First-principles data

[DFT (LDA)] orthorhombic TiSc4O8 [Amm2]: maximum longitudinal piezoelectric stress coefficient = 1.09 C/m2, hydrostatic charge constant (dh) = 0.1 pC/N, max. k_t² = 4.0 %, minimum principal piezoelectric strain coefficient for a field along the polar axis = -1.5 pC/N